DFT results

crystal; space group; case; theory; remark; result
LuLaO3; P3m1, No. 156; -; TPSS; -; mean atomic volume 15 Å³ per atom
MgGeN2; R3m; -0.75% biaxial strain in the (0001) plane; MACE-MPA-0 (machine-learned potential); -; lowest optical phonon frequency at Γ (imaginary shown as negative) 143.8 cm^-1
Cd2SSe; P4/mmm; -0.8% uniaxial strain along [001]; PBEsol+D3; -; calculated VBM–CBM gap 0.0 eV
InGaAlN3; Cc; +1.2% biaxial strain in the (100) plane; PBEsol; -; "cell parameter a 9.743 Å; b-axis length 5.726 Å; c-axis lattice parameter 5.336 Å; ρ 5.658 g cm⁻³; mean distance to the closest neighbouring atom 1.951 Å; shortest N nearest-neighbour distance 1.896 Å"
VTiZrN3; P-3m1, No. 164; P-3m1 order with 33% unlike pairs; rev-vdW-DF2; doubtful: it includes the strain energy of another functional's geometry; energy relative to the P3m1 ordering 0.905 meV atom⁻¹
Li6SbBi; R-3m, No. 166; +1% biaxial strain in the (0001) plane, other dimensions held; SCAN; -; effective mass of electrons 0.33 m0
rutile WO2; -; -; LDA; -; DOS within ~0.2 eV of EF 0.296 states/eV per atom
HP3-SiS2; -; -4.5% uniaxial strain along [100], other dimensions held; PBEsol; -; lowest optical phonon frequency at Γ (imaginary shown as negative) 113.5 cm^-1
Cr3LiNaO7; Pm, No. 6; -; r2SCAN; -; net spin moment 0.5 Bohr magnetons per atom
CoFe5Se6; P-3m1, No. 164; +1.5% uniaxial strain along [11-20]; PBE; -; avg. transverse strain εT -0.434 %
AlGa2P3; P3m1, No. 156; -; LDA; -; calculated minimum vertical band gap 1.843 eV
IrPtCu; P3m1; -; PBEsol; -; "DOS within ~0.2 eV of EF 1.293 states/eV per atom; mean Fermi velocity ⟨vF⟩ 3.377 10⁵ m/s"